When Pd2Ni3 in R-3m is calculated with MACE-MPA-0 (machine-learned potential), the elastic constant C44 is 60.87 GPa, the Poisson's ratio (Hill average) is 0.333, the longitudinal speed of sound in a polycrystal is 5.236 km/s, the transverse speed of sound in a polycrystal is 2.620 km/s and the elastic Debye temperature is 373.2 K.
We ran PET-OMat-S (machine-learned potential) on GaPd2LaGe in #129 and found that its elastic constant C44 is 39.36 GPa, its Poisson's ratio (Hill average) is 0.398, its longitudinal speed of sound in a polycrystal is 3.966 km/s, its transverse speed of sound in a polycrystal is 1.634 km/s and its elastic Debye temperature is 203.3 K.
We ran MACE-MPA-0 (machine-learned potential) on ZrInTe in I4/mmm and found that its elastic constant C44 is 40.03 GPa, its Poisson's ratio (Hill average) is 0.295, its longitudinal speed of sound in a polycrystal is 4.151 km/s, its transverse speed of sound in a polycrystal is 2.238 km/s and its elastic Debye temperature is 256.4 K.
We ran PET-OMAD-S (machine-learned potential) on Au2MgCa in #123 and found that its elastic constant C44 is 35.20 GPa, its Poisson's ratio (Hill average) is 0.333, its longitudinal speed of sound in a polycrystal is 3.221 km/s, its transverse speed of sound in a polycrystal is 1.613 km/s and its elastic Debye temperature is 198.5 K.
We ran MACE-MPA-0 (machine-learned potential) on CaZn3Ga in I4mm and found that its elastic constant C44 is 27.64 GPa, its Poisson's ratio (Hill average) is 0.304, its longitudinal speed of sound in a polycrystal is 3.841 km/s, its transverse speed of sound in a polycrystal is 2.037 km/s and its elastic Debye temperature is 251.9 K.
We ran PET-OMat-S (machine-learned potential) on Pt5Fe4 in #139 and found that its elastic constant C44 is 95.53 GPa, its Poisson's ratio (Hill average) is 0.338, its longitudinal speed of sound in a polycrystal is 4.292 km/s, its transverse speed of sound in a polycrystal is 2.124 km/s and its elastic Debye temperature is 292.7 K.
We ran PET-OMAD-S (machine-learned potential) on AgCa5 in #123 and found that its elastic constant C44 is 15.21 GPa, its Poisson's ratio (Hill average) is 0.279, its longitudinal speed of sound in a polycrystal is 3.857 km/s, its transverse speed of sound in a polycrystal is 2.136 km/s and its elastic Debye temperature is 216.7 K.
We ran PBEsol on CuScS2 in #156 and found that its elastic constant C44 is 31.61 GPa, its Poisson's ratio (Hill average) is 0.315, its longitudinal speed of sound in a polycrystal is 6.079 km/s, its transverse speed of sound in a polycrystal is 3.162 km/s and its elastic Debye temperature is 405.6 K.